Computed values

Crystal & Case & Method & Remark & Gain in theoretical tensile strength over the clean boundary (negative if weakened) [%] \\
\hline
Σ9 (221)[1-10] symmetric tilt GB in fcc Al with substitutional Bi & 80-site bicrystal (narrowest width 5.6 Å, GBs 14 Å apart) with one Bi per 0.48 nm² of GB, stretched normal to the GB plane at 0 K with the lateral cell vectors frozen & DFT (PBEsol) & not checked against measurements; the boundary with Bi gave way in part first, so it may depend much on the loading steps; the clean boundary gave way in part first, so it may depend much on the loading steps & -10.6 \\